According to HSE06 (relaxed in HSE06), F on O's site in amorphous InGaZnO4 of low density (5.53 g/cm³) (at an O site originally bonded to Zn at 1.98 Å, In at 2.15 Å, In at 2.40 Å, In at 2.40 Å) (remark: a learned potential made the glass; not checked against measurements; one site in one model) has an E_CBM - E(-/+) of -0.61 eV.